compound; space group; theory; result
orthorhombic ordered Rb0.25K0.75CuO; Imm2, orthorhombic; MACE-MPA-0 (machine-learned potential); "Hill shear modulus 8.26 GPa; Young's modulus (Voigt–Reuss–Hill average) 22.53 GPa; highest phonon frequency at q = 0 for the cell used in the calculation 595.6 cm-1; energy relative to the composition-weighted average of KCuO and RbCuO in their Cmcm forms 4.520 meV/atom; Poisson's ratio (Hill) 0.363; longitudinal acoustic velocity (polycrystalline average) 3.485 km s⁻¹"
rhombohedral BaCdO2; R-3m, rhombohedral; PET-OMAD-S (machine-learned potential); "Hill shear modulus 20.64 GPa; Young's modulus (Voigt–Reuss–Hill average) 57.73 GPa; elastic stiffness c11 126.3 GPa; elastic stiffness c12 91.96 GPa; elastic stiffness c13 66.38 GPa; elastic stiffness c33 149.4 GPa"
rhombohedral ZnInAsTe; R3m, rhombohedral; PET-OMAD-S (machine-learned potential); "Hill shear modulus 23.42 GPa; Young's modulus (Voigt–Reuss–Hill average) 60.74 GPa; elastic stiffness c11 87.95 GPa; elastic stiffness c12 33.92 GPa; elastic stiffness c13 27.65 GPa; elastic stiffness c33 94.32 GPa"
monoclinic ordered Sr1.75Ca0.25As; C2/m, monoclinic; PBEsol; "Hill shear modulus 25.27 GPa; Young's modulus (Voigt–Reuss–Hill average) 60.89 GPa; highest phonon frequency at q = 0 for the cell used in the calculation 203.7 cm-1; energy relative to the composition-weighted average of Sr2As and Ca2As in their I4/mmm forms -7.348 meV/atom; Poisson's ratio (Hill) 0.205; longitudinal acoustic velocity (polycrystalline average) 3.994 km s⁻¹"